Simulation summary

stack of two identically oriented WSe2 monolayers gliding from the AbA BcB to the AbA CaC arrangement, under 8 GPa of vertical compressive stress, atomic planes lettered upward, capitals mark anions by optB86b-vdW (remark: not checked against measurements; sensitive to the choice of valence shells) → energy barrier for interlayer sliding 64.83 meV per unit cell, sliding energy barrier per unit area 6.888 meV/Å², maximum interfacial shear stress between the sliding layers 1811 MPa
sliding α-In2Se3 vdW bilayer (outer cation planes fourfold coordinated, initial stacking AbBcA BaCcB, final stacking AbBcA CbAaC), registry given bottom first, anions in caps by LDA (remark: not checked against measurements; a layer's own planes slip at some shifts, so it may keep its form only by symmetry; a change to the β form may be easier than sliding) → energy barrier for interlayer sliding 25.07 meV per unit cell, sliding energy barrier per unit area 1.826 meV/Å²
bilayer of α-In2Se3-type Ga2S3 (fourfold side down) on α-In2Se3-type Ga2S3 (fourfold side up) sliding from AcBbA BcCaB to AcBbA CaAbC stacking, registry given bottom first, anions in caps by optB86b-vdW (remark: not checked against measurements; sensitive to the choice of valence shells; a change to the β form may be easier than sliding) → energy barrier for interlayer sliding 14.40 meV per unit cell, sliding energy barrier per unit area 1.276 meV/Å²
parallel-stacked bilayer InSe switched from AbbA BccB to AbbA CaaC by interlayer sliding, under 4 GPa of vertical compressive stress, atomic planes lettered upward, capitals mark anions by optB86b-vdW (remark: not checked against measurements; sensitive to the choice of valence shells) → energy barrier for interlayer sliding 67.13 meV per unit cell, sliding energy barrier per unit area 4.792 meV/Å², maximum interfacial shear stress between the sliding layers 1034 MPa
180°-twisted (antiparallel) PtS2 bilayer whose stacking slides from AbC AcB to AbC BaC, under 8 GPa of vertical compressive stress, atomic planes lettered upward, capitals mark anions by optB86b-vdW (remark: not checked against measurements; sensitive to the choice of valence shells) → energy barrier for interlayer sliding 82.00 meV per unit cell, sliding energy barrier per unit area 7.539 meV/Å², maximum interfacial shear stress between the sliding layers 1822 MPa
bilayer of α-In2Se3-type Ga2Se3 (fourfold side down) on α-In2Se3-type Ga2Se3 (fourfold side up) sliding from AcBbA BaAcB to AcBbA CbBaC stacking, registry given bottom first, anions in caps by rev-vdW-DF2 (remark: not checked against measurements; sensitive to the choice of valence shells; a change to the β form may be easier than sliding) → sliding barrier (out of AcBbA CbBaC stacking) 19.00 meV per unit cell, sliding barrier per area (out of AcBbA CbBaC stacking) 1.513 meV/Å², sliding barrier (out of AcBbA BaAcB stacking) 12.57 meV per unit cell